First-principles data

PBEsol run on Ag diffusion along the coincidence interface of Cu(111) with N-terminated wurtzite AlN(000-1), matched at 13:9 surface cells, rotated by 13.9°, AlN strained by -2.2% and -2.2% (remark: the same calculation in r2SCAN missed its lab check; an idealized interface; the cell's two interfaces act on each other across the thin layer) finished: solute segregation energy from the preferred site in bulk copper (negative for binding) = -0.43 eV
RPBE run on Cl diffusion along the Cu(111)/N-terminated WC-type TaN(0001) coincidence interface, matched at 4:3 surface cells, rotated by 30°, TaN strained by -0.6% and -0.6% (remark: the same calculation in r2SCAN missed its lab check; an idealized interface) finished: solute segregation energy from the preferred site in bulk copper (negative for binding) = -0.51 eV